Computed values

MgO, +2% biaxial strain in the (111) plane | HSE06@PBE | computed VBM–CBM gap: 6.05 eV; vs measured: unstrained MgO (Fm-3m): band gap 7.6 eV